melt-quenched amorphous InGaZnO₄ (quench rate 270 K/ps), O atom (bonded to 1 Ga and 3 Zn; 2.65 Å from the defect) at an O vacancy (charge +2; the missing O was bonded to 1 In, 1 Ga and 2 Zn; nearest metals In at 2.4 Å, Zn at 2.4 Å, Ga at 2.6 Å, Zn at 3.0 Å and Zn at 3.2 Å) by LAK on r2SCAN geometries (remark: such values missed their lab check; a learned potential made the glass) → quadrupole coupling C_Q of ¹⁷O 2.01 MHz
gas-phase reaction CH3C(O)CHCO → CH3C(CH)O + CO by CCSD(T)//PBE0-D3(BJ) (remark: not checked against measurements; a ground state's spin is unsure) → reaction enthalpy at 298 K 306.9 kJ/mol
Ca-substituted perovskite BaTiO₃ (6 Ca on Ba sites per 8 formula units), one SQS supercell relaxed to zero stress, P42mc symmetry by DFT (PBEsol) (remark: not checked against measurements) → lowest zone-center optical phonon (40-atom cell, no LO-TO splitting) 74 cm-1, highest zone-center optical phonon (40-atom cell, no LO-TO splitting) 808 cm-1
NiSi in Pnma, Pᵢ diffusion, host Ni pushed off its site and replaced by P in the relaxed initial state by PBEsol on rescaled r2SCAN geometries (remark: not checked against measurements; reaching this path from the most stable site may cost more) → migration barrier for diffusion along [010] (without zero-point energy) 1.40 eV, migration barrier for diffusion along [010] (with zero-point energy from r2SCAN) 1.39 eV
bare Ru(0001), reaction Ru(EtCp)2 → C14H17Ru* + H* (by C-H scission; Ru(EtCp)2 = bis(ethylcyclopentadienyl)ruthenium) at a full inhibitor layer of hexamethyldisilazane (bound by SiMe3(NHSiMe3) → Si2C6H18N* + ½ H2; 1.9 per nm²), 1.57 nm² cell, gas at 10 Pa by transition-state theory on rev-vdW-DF2//r2SCAN+rVV10 (remark: not checked against measurements; with estimated vibrations) → Arrhenius activation energy of the reaction from the adsorbed state (250 °C) 0.78 eV, log10 of the rate constant of the reaction from the adsorbed state in s⁻¹ (250 °C) 5.4, log10 of the reverse rate constant in s⁻¹ (250 °C) 10.1, log10 of the reaction probability per collision (250 °C) -7.9
wurtzite GaN doped with 33.3% Lu on the cation sites, (0001) growth plane, -2% biaxial strain, one quasi-random Ga₃₂Lu₁₆N₄₈ simulation cell, free of domain walls by DFT (PBEsol) (remark: not checked against measurements) → elastic constant C11 261 GPa, elastic constant C12 140 GPa, elastic constant C13 122 GPa, elastic constant C33 251 GPa, elastic constant C44 55 GPa
F/Si(100) at a coverage of 16.9 nm⁻² (substrate initially bare with p(2×2) buckled dimers), recoil ejection of SiF3 from the surface, whole SiF₃ group kicked along the outward surface normal, 1 Si–Si bond to the surface, group's Si atom 0.67 Å below the topmost atom, 1.18 nm² cell, 0 K by DFT (r2SCAN) → length of its Si-Si bond to the surface (before the kick) 2.37 Å, mean Si-F bond length within the group (before the kick) 1.58 Å, total Bader charge of the group (before the kick) -0.16 e
a C dangling bond (backed by three C, a C on a Si site of the top layer) near the interface of SiO2 on the polar faces of 4H-SiC (model 4), 0.9 Å into the 4H-SiC from interface 1, the Si face, (0001), of 4H-SiC against SiO2, total charge 0, reaction: C-H + H′2 → C-H′ + HH′ by DFT (r2SCAN) (remark: one path at one site in one model; the same calculation in HSE06 missed its lab check) → forward barrier 4.19 eV, reverse barrier 4.19 eV, reaction energy (final less initial state) 0.00 eV